Simulation summary

Hf$_{2}$Ir$_{5}$Ga (space group Pbam) by r²SCAN → absorption of a small sphere in water (400 to 700 nm) 7.5 μm²/μm³, absorption of a small sphere in water (700 to 1350 nm) 3.9 μm²/μm³
LaMgAgAu (space group F-43m) by r²SCAN → mean Bader charge (La) 1.48 e, mean Bader charge (Mg) 1.41 e, mean Bader charge (Ag) -1.15 e, mean Bader charge (Au) -1.74 e
MoAl$_{3}$ (space group C2/m) by r²SCAN → resistivity times mean free path along worst axis 969 ×10⁻¹⁶ Ω m²
Ag$_{2}$MnPuO$_{6}$ (space group P-1) by r²SCAN+U → electrons per atom (filled shells, Pu 5f) 4.8, band centre from the valence band top (filled shells, Pu 5f) -2.50 eV, electrons per atom (filled shells, O 2p) 4.7, band centre from the valence band top (filled shells, O 2p) -3.30 eV
PtTe$_{2}$F (space group C2/m) by r²SCAN with spin–orbit coupling → valence spin splitting 0.00 meV, valence spin splitting coefficient α 0.00 eV Å, conduction spin splitting 0.00 meV, conduction spin splitting coefficient α 0.00 eV Å
NASICON-type MnTi$_{4}$(PO$_{4}$)$_{6}$ by r²SCAN+U → effective density of valence states at 300 K 4.8e+20 per cm³, distance to the next valence band of its spin 0.00 eV, distance to the valence top of the other spin 0.11 eV
Pd$_{2}$CuZn (space group Fm-3m) by r²SCAN → interband ε2 (3 eV) 9.6, interband ε2 (5 eV) 5.6
NbO2 (space group Pbca) by r²SCAN → states at the Fermi level 0.11 per eV per atom
C24H38N6O4P2PdS4 (space group P-1) by r²SCAN+rVV10 → hole mass (at 19° from [011]) 21 m_e
C$_{18}$H$_{12}$Br$_{2}$ (space group P2$_{1}$/c) by HSE06 → calculated band gap 2.1 eV
Na$_{2}$Mn$_{2}$SnS$_{6}$ (space group C2/m) by r²SCAN shifted to the HSE06 gap → calculated onset above band gap 0.04 eV, onset of direct absorption at 10 per μm 2.55 eV, direct absorption at 589 nm 6.8 per μm, efficiency of an ideal solar cell 0.5 μm thick by direct absorption 22.4 %
Ca$_{7}$As$_{3}$N$_{2}$ (space group Cmmm) by r²SCAN+rVV10 → states at the Fermi level 0.39 per eV per atom
Ca3Mg7Pt4 (space group C2/m) by r²SCAN → elastic constant (C46) 2.7 GPa
AuZn$_{8}$Ga$_{2}$ (space group C2/m) by r²SCAN → width of hyperbolic range 0.00 eV, mean interband ε2 from 800 to 2500 nm 84
Y$_{2}$Au (space group Cmc2$_{1}$) by r²SCAN → states at Fermi level with spin-orbit coupling 0.78 per eV per atom
Mn$_{2}$NiSi (space group F-43m) by r²SCAN → unscreened plasma energy of free electrons 3.64 eV, lowest plasmon 17.75 eV, sunlight absorbed by an opaque piece 50 %, daylight through a 10 nm film 28 %, mean interband ε2 from 800 to 2500 nm 27